First-principles data

| Formula | Symmetry | Case | Theory | Gadolinium isomer shift δIS (rel. to source in SmPd3 matrix) [mm/s] | Gd quadrupole coupling constant [mm/s] | Vzz(Gd) [×10²¹ V/m²] | Asymmetry parameter of the electric field gradient at Gd |
|---|---|---|---|---|---|---|---|
| GdThB8 | Cmmm | 155Gd Mössbauer spectrum | r2SCAN | 0.68 | -2.49 | -5.65 | 0.93 |